Calculated properties

At the DFT-PBEsol level, La substituting for Sr (14-fold site) in Ba2Sr3InGa5 (space group P-6m2) (1 in 12) shows a substitution energy E_sub of -0.3 eV.

According to DFT-PBEsol, the Al_Zn defect in Hf4ZnInN2 (hafnium zinc indium nitride) (space group P-6m2, No. 187) (1-in-4 replacement) has a substitution energy E_sub of -0.4 eV.

According to DFT-r2SCAN, the Si_Ge defect (next to 4 Ge and 4 Hf) in HfAgGe2 (hafnium silver germanide) (space group P4/nmm, No. 129) (1-in-16 replacement) has a substitution energy E_sub of 0.0 eV.

According to r2SCAN+SOC, As substituting for Si (next to 2 Co and 2 Ni) in Co3NiSi8 (space group P4/mmm) (1 in 32) (remark: doubtful: it includes the strain energy of another functional's geometry) has a substitution energy E_sub of 0.9 eV.